Calculated properties

- thermal atomic layer deposition of iridium on Ir(211) from IrCp(cod) followed by O2 and then H2, doses: 10 Pa for 2 s then 100 Pa for 10 s then 100 Pa for 10 s, with 5 s purges, cod: 1,5-cyclooctadiene: a mean-field microkinetic model on RPBE//rev-vdW-DF2 (worse than guessing on published processes) (remark: this model missed its lab check; every site acts as a step edge in the model; the precursor already loosens a ligand as it lands; the model has no sink for the precursor's carbon, so any that stays limits growth; etching; that may be false, as this functional puts deposition too far uphill; etching may be this functional's error) net Ir growth per cycle at 100 °C -0.78 atoms/nm², net Ir growth per cycle at 200 °C -7.8 atoms/nm², net Ir growth per cycle at 300 °C -4600 atoms/nm², net Ir growth per cycle at 400 °C -23000 atoms/nm²